crystal, system, functional, remark, result
rutile cell of 8 TiO2 formula units with substitution of 1 Al for Ti and 1 F for O, "lowest arrangement found, (001) film at -2% biaxial strain, space group Cm, the ideal rutile cell's axes a ≤ b, single domain at 0 K and fixed strain", PBEsol, the same calculation in r2SCAN+rVV10 missed its lab check; undoped rutile TiO2 comes out much too soft, ΔD/(ε_0 ΔE) normal to the film between E = ±1 MV/cm 120; induced OOP polarization at 1 MV/cm (dielectrically stiffer sense) 9.84 μC/cm²; out-of-plane energy storage density at 1 MV/cm (stiffer polarity) 4.62 J/cm³
a-Si3N4 surface bearing 4.3 NH2 groups and 4.3 NH groups per nm², "reaction N-H* + HfCp(OMe)3 → N-Hf(C5H5)(OMe)2* + MeOH (HfCp(OMe)3 = (cyclopentadienyl)trimethoxohafnium) at a full inhibitor layer of acetic acid (bound by AcOH + NH2* → C2H3O2* + NH3; 4.3 per nm²), 1.16 nm² cell, gas at 10 Pa", transition-state theory on r2SCAN+rVV10, not checked against measurements; its edge-sharing tetrahedra may be unusually reactive; one patch of a glass that a learned potential made; the slab has a lower form; with estimated vibrations, "log10(net TOF / s⁻¹) at 150 °C, without competing reactions -14.0; log10(net TOF / s⁻¹) at 250 °C, without competing reactions -12.7; log10(net TOF / s⁻¹) at 350 °C, without competing reactions -11.7"
PF3⁺ + Ni(PF3)2 + 2e⁻ fragmentation channel of gas-phase Ni(PF3)3 under electron impact, -, B2GP-PLYP-D3(BJ)//ωB97X-D3(BJ), not checked against measurements, minimum energy thermochemically required for the reaction at 0 K 13.05 eV
clean 2×1-reconstructed Si(001) surface, "band of the bend of GeH bonded to Ge and two Si (2 modes per cell) at the reacting site after the step PH3(g) → PH2* + H* (at the two atoms of one dimer (bare Ge and bare Ge)), 2.4 nm² cell", PBEsol, "not checked against measurements; the product may have lower forms; rough, from few k-points", "I_IR per cell (in-plane, x + y) 850 km/mol"